trigonal InGa$_2$As$_3$ (space group P3m1, trigonal), (11$\bar{2}$0) slab, 6.2 Å film by GGA-PBEsol → average nearest-neighbor distance 2.485 Å, film thickness t from the outermost nuclear positions 4.853 Å, shortest interatomic contact 2.440 Å
TiMoSi4 (space group F222), (110) surface, 6.1 Å film by GGA-PBE → average nearest-neighbor distance 2.453 Å, film thickness t from the outermost nuclear positions 5.561 Å, shortest interatomic contact 2.369 Å
rock-salt YN (space group Fm$\bar{3}$m, cubic), (110) slab, 15.6 Å film by GGA-PBE → average nearest-neighbor distance 2.350 Å, film thickness t from the outermost nuclear positions 13.65 Å, shortest interatomic contact 2.268 Å
rhombohedral MgS$_2$ (space group R$\bar{3}$m, rhombohedral), (11$\bar{2}$0) slab, 9.8 Å film by GGA-PBEsol → average nearest-neighbor distance 2.235 Å, film thickness t from the outermost nuclear positions 7.945 Å, shortest interatomic contact 2.087 Å
CoSi2, (111) film, about 12 Å thick, with Ta for the outermost Si by GGA-PBEsol → average nearest-neighbor distance 2.310 Å, thickness between the outermost atoms 11.13 Å, minimum distance d$_{min}$ from a substitution site to any atom in the rest of the slab 2.372 Å
MgZnO2 (space group P-6m2), (11-20) surface, 5.3 Å film by GGA-PBE → average nearest-neighbor distance 1.979 Å, film thickness t from the outermost nuclear positions 3.632 Å, shortest interatomic contact 1.961 Å
rhombohedral PdCoOSe (space group R3m, rhombohedral), (11$\bar{2}$0) slab, 7.9 Å film by GGA-PBE → average nearest-neighbor distance 2.029 Å, film thickness t from the outermost nuclear positions 6.847 Å, shortest interatomic contact 1.823 Å
rhombohedral RbYS$_2$ (space group R$\bar{3}$m, rhombohedral), (11$\bar{2}$0) slab, 8.2 Å film by r²SCAN → average nearest-neighbor distance 2.806 Å, film thickness t from the outermost nuclear positions 6.718 Å, shortest interatomic contact 2.587 Å
orthorhombic Ru$_2$CoAl$_3$ (space group Cmmm, orthorhombic), (100) slab, 8.3 Å film by GGA-PBEsol → average nearest-neighbor distance 2.509 Å, film thickness t from the outermost nuclear positions 6.283 Å, shortest interatomic contact 2.476 Å
orthorhombic PdNi (space group Pmmn, orthorhombic), (001) slab, 21.6 Å film by GGA-PBE → average nearest-neighbor distance 2.543 Å, film thickness t from the outermost nuclear positions 20.03 Å, shortest interatomic contact 2.507 Å
ordered Cs$_{0.5}$Rb$_{0.5}$, (010) film, about 13 Å thick (on the ordered crystal's own axes), with Na for the outermost Cs by GGA-PBEsol → average nearest-neighbor distance 4.457 Å, thickness between the outermost atoms 7.948 Å, minimum distance d$_{min}$ from a substitution site to any atom in the rest of the slab 4.266 Å
rhombohedral KYS$_2$ (space group R$\bar{3}$m, rhombohedral), (11$\bar{2}$0) slab, 4.1 Å film by GGA-PBE → average nearest-neighbor distance 2.739 Å, film thickness t from the outermost nuclear positions 2.323 Å, shortest interatomic contact 2.586 Å
orthorhombic HfTa$_2$Ge$_2$Si$_4$ (space group C222, orthorhombic), (001) slab, 20.1 Å film by GGA-PBEsol → average nearest-neighbor distance 2.604 Å, film thickness t from the outermost nuclear positions 18.14 Å, shortest interatomic contact 2.552 Å
C14 ZrOs$_2$, (10$\bar{1}$0) slab, 13.4 Å film by r²SCAN → average nearest-neighbor distance 2.651 Å, film thickness t from the outermost nuclear positions 12.03 Å, shortest interatomic contact 2.393 Å
MgPb (space group Pmma), (001) surface, 21.4 Å film by GGA-PBEsol → average nearest-neighbor distance 3.175 Å, film thickness t from the outermost nuclear positions 18.69 Å, shortest interatomic contact 3.135 Å
B3Al2As5 (space group C2), (100) surface, 8.2 Å film by r²SCAN → average nearest-neighbor distance 2.178 Å, film thickness t from the outermost nuclear positions 7.719 Å, shortest interatomic contact 2.018 Å
galena (PbS) (space group Fm-3m), (110) surface, 8.3 Å film by GGA-PBEsol → average nearest-neighbor distance 2.720 Å, film thickness t from the outermost nuclear positions 6.321 Å, shortest interatomic contact 2.715 Å
trigonal Ga$_3$ScAl$_2$N$_6$ (space group P31m, trigonal), (10$\bar{1}$0) slab, 9.7 Å film by GGA-PBEsol → average nearest-neighbor distance 1.879 Å, film thickness t from the outermost nuclear positions 8.281 Å, shortest interatomic contact 1.791 Å
orthorhombic WTa$_3$O$_8$ (space group Cmmm, orthorhombic), (010) slab, 7.1 Å film by GGA-PBE → average nearest-neighbor distance 1.965 Å, film thickness t from the outermost nuclear positions 6.981 Å, shortest interatomic contact 1.885 Å
Bi3SbSeTe5 (space group Pm), sheet, 2 layers by PBE+D3(BJ) → average nearest-neighbor distance 3.009 Å, thickness between the outermost atoms 17.68 Å, average interlayer spacing 10.07 Å
Sr (space group Im-3m), (110) surface, 16.5 Å film by GGA-PBEsol → average nearest-neighbor distance 3.984 Å, film thickness t from the outermost nuclear positions 12.99 Å, shortest interatomic contact 3.971 Å
tetragonal ordered Zr$_{0.5}$Hf$_{0.5}$N (space group P4/mmm, tetragonal), (110) slab, 9.0 Å film by GGA-PBEsol → average nearest-neighbor distance 2.197 Å, film thickness t from the outermost nuclear positions 6.942 Å, shortest interatomic contact 2.118 Å
monoclinic LaTaO$_4$, (001) slab, 3.8 Å film by DFT-LDA → average nearest-neighbor distance 1.949 Å, film thickness t from the outermost nuclear positions 3.238 Å, shortest interatomic contact 1.807 Å
L21 MnCo$_2$Ge, (110) slab, 8.0 Å film by GGA-PBEsol → average nearest-neighbor distance 2.391 Å, film thickness t from the outermost nuclear positions 6.171 Å, shortest interatomic contact 2.322 Å
tetragonal PbBi (space group P4/mmm, tetragonal), (110) slab, 7.3 Å film by GGA-PBEsol → average nearest-neighbor distance 3.368 Å, film thickness t from the outermost nuclear positions 4.729 Å, shortest interatomic contact 3.337 Å
hexagonal WSi$_2$ (space group P6$_4$22, hexagonal), (0001) slab, 6.6 Å film by GGA-PBE → average nearest-neighbor distance 2.536 Å, film thickness t from the outermost nuclear positions 4.585 Å, shortest interatomic contact 2.452 Å
orthorhombic GeS (space group Pnma), sheet, 2 layers by rev-vdW-DF2 → average nearest-neighbor distance 2.434 Å, thickness between the outermost atoms 7.905 Å, average interlayer spacing 5.290 Å
Si2N2O (space group Cmc21), (010) surface, 11.1 Å film by GGA-PBE → average nearest-neighbor distance 1.669 Å, film thickness t from the outermost nuclear positions 9.799 Å, shortest interatomic contact 1.619 Å
orthorhombic SbP (space group Aem2, orthorhombic), sheet, 2 layers by PBE+D3(BJ) → average nearest-neighbor distance 2.462 Å, thickness between the outermost atoms 7.751 Å, average interlayer spacing 5.276 Å
trigonal Li$_2$SnN$_2$ (space group P$\bar{3}$m1, trigonal), (10$\bar{1}$1) slab, 5.0 Å film by GGA-PBEsol → average nearest-neighbor distance 2.075 Å, film thickness t from the outermost nuclear positions 4.374 Å, shortest interatomic contact 1.960 Å
PdPtS2 (space group Pmm2), (110) surface, 12.1 Å film by GGA-PBEsol → average nearest-neighbor distance 2.273 Å, film thickness t from the outermost nuclear positions 10.34 Å, shortest interatomic contact 2.225 Å
brookite TiO$_2$ (space group Pbca, orthorhombic), (010) slab, 13.8 Å film by GGA-PBEsol → average nearest-neighbor distance 1.870 Å, film thickness t from the outermost nuclear positions 13.42 Å, shortest interatomic contact 1.789 Å